r2SCAN with spin–orbit coupling predicts that valence-band holes in Ru$_{3}$Al$_{2}$Si$_{3}$ (P$\bar{1}$) (remark: The undoped crystal's own electrons and holes change the coefficient by 10 μV/K or more up to 10¹⁸ per cm³ at 300 K, up to 10¹⁹ at 600 K and up to 10²⁰ at 900 K, and the second set's often at heavier doping and lower temperature too. Those values hang on the gap, and on giving electrons and holes the same relaxation time. HSE06 gives these bands a gap of 0.60 eV) has a Seebeck coefficient at 300 K (doping 1e+18 per cm³) of 294 μV/K, a Seebeck coefficient at 300 K (doping 1e+19 per cm³) of 143 μV/K, a Seebeck coefficient at 300 K (doping 1e+20 per cm³) of 78 μV/K and a Seebeck coefficient at 300 K (doping 1e+21 per cm³) of 30 μV/K. r2SCAN meta-GGA gives Sc$_{2}$NiAg (P4/mmm) a plasma energy of 5.6 eV, a root mean square Fermi speed of 0.54 ×10⁶ m/s, a states of both spins at Fermi level of 0.71 per eV per atom, an electron phonon coupling lambda of 0.50, a transport electron phonon coupling of 0.58 and a phonon energy below which half of the transport coupling lies of 9.2 meV. r2SCAN meta-GGA predicts that Rb$_{2}$PbO$_{3}$ (Cmc2$_{1}$) (remark: signs depend on the cell's orientation) has a piezoelectric stress coefficient (e15) of 0.17 C/m², a piezoelectric stress coefficient (e24) of -0.13 C/m², a piezoelectric stress coefficient (e31) of 0.46 C/m², a piezoelectric stress coefficient (e32) of -0.49 C/m² and a piezoelectric stress coefficient (e33) of 0.32 C/m². r2SCAN+rVV10 gives GeTeSe (C2/m) a vibrational free energy (50 K) of 23 meV/atom, a vibrational free energy (100 K) of 15 meV/atom, a vibrational free energy (200 K) of -12 meV/atom, a vibrational free energy (298 K) of -51 meV/atom, a vibrational free energy (600 K) of -214 meV/atom and a vibrational free energy (1000 K) of -490 meV/atom.